Computed values

- the reaction CH2CNC* → CHCNC* + H* on Ru(10-15): harmonic transition-state theory on rev-vdW-DF2 (remark: this method missed its lab check on barriers) 200 °C forward rate constant, log10(k/s⁻¹) 5.4, 300 °C forward rate constant, log10(k/s⁻¹) 6.8, 400 °C forward rate constant, log10(k/s⁻¹) 7.8, log₁₀(k_−1/s⁻¹), reverse step, per site with θ = 1 for each reacting adsorbate, T = 300 °C 5.0
- surface reaction SiH2F2_ads → SiH2F_ads + F_ads on single-crystal Mo(321): harmonic transition-state theory on rev-vdW-DF2 (remark: this method missed its lab check on barriers; it probably has a faster way to split; further bonds break past the saddle) 200 °C forward rate constant, log10(k/s⁻¹) 8.8, 300 °C forward rate constant, log10(k/s⁻¹) 9.4, 400 °C forward rate constant, log10(k/s⁻¹) 9.9, log₁₀(k_−1/s⁻¹), reverse step, per site with θ = 1 for each reacting adsorbate, T = 300 °C -0.1, log10 of the reactive uptake coefficient per gas-surface collision at T = 300 °C 0.0